Computed values

amorphous InGaZnO_x (In/Ga/Zn molar ratio 2/3/1), In atom (neighbours O at 2.01, 2.02, 2.11 and 2.16 Å; nearest metal Ga at 3.34 Å; 4.11 Å from the defect) at an O vacancy (charge +1; the missing O was bonded to 1 In and 2 Ga; nearest metals Ga at 1.7 Å, In at 2.1 Å, Ga at 2.3 Å, Ga at 3.2 Å and Ga at 3.7 Å); HSE06 on r2SCAN geometries (remark: a learned potential made the glass; this form is never the stable one in HSE06); site-projected s spin magnetisation (PAW sphere): 0.002 electrons; p component of the local spin magnetization in the PAW sphere: 0.001 electrons; d contribution to the atomic spin moment inside the PAW sphere: 0.000 electrons
4H-silicon carbide, Cd at the C position (CdC), Wyckoff 2b site, 4-fold coordinated by Si, mean neighbour distance 1.88 Å; r2SCAN (remark: the spin is unsure); number of unpaired electrons (q = +4): 0.0; number of unpaired electrons (q = +3): 1; number of unpaired electrons (q = -1): 1; local magnetic moment on the Cd atom in charge state +3, within its PAW sphere: 0.13 Bohr magnetons; local magnetic moment on the Cd atom in charge state -1, within its PAW sphere: 0.16 Bohr magnetons
amorphous InGaZnO_x (In/Ga/Zn molar ratio 2/1/3), O atom (of a hydroxyl; neighbours Zn at 2.01 Å (which has 4 O), Ga at 2.19 Å (5 O), In at 2.21 Å (6 O); H at 0.980 Å; 0.98 Å from the defect) at interstitial H (charge +1; as a hydroxyl; nearest metals Zn at 2.3 Å, In at 2.3 Å, Zn at 2.4 Å, Ga at 2.7 Å and Zn at 3.0 Å); r2SCAN (remark: not checked against measurements; a learned potential made the glass; without the cell's charged background, about 0.2 eV higher per unit of positive charge; with the core hole its sign may differ); initial-state O 1s core-level binding energy shift relative to the O average in the defect-free film: 0.98 eV; ΔE_B(O 1s, initial state) with respect to the same site in the defect-free cell: 1.50 eV
indium gallium oxide (amorphous, 1 In per 5 Ga), In atom (neighbours O at 2.06, 2.12, 2.16, 2.17, 2.27 and 2.36 Å; nearest metal Ga at 3.06 Å; 4.3 Å from the defect) at an O vacancy holding one H (charge 0; as H on metal; the missing O was bonded to 1 In and 2 Ga; nearest metals Ga at 1.8 Å, In at 2.1 Å, Ga at 2.7 Å, Ga at 3.5 Å and Ga at 3.6 Å); r2SCAN (remark: not checked against measurements; a learned potential made the glass; it may ionize in a larger cell; this method's Ga and In couplings were 30 to 70% too small in two measured radicals; the isotropic part lacks core polarization; this form is never the stable one in HSE06); ¹¹⁵In isotropic hyperfine coupling constant: 174 MHz; weakest principal hyperfine coupling to the indium-115 nucleus: 173 MHz; ¹¹⁵In hyperfine interaction along the principal axis of second-strongest coupling: 173 MHz; ¹¹⁵In hyperfine coupling tensor principal component (largest in magnitude): 176 MHz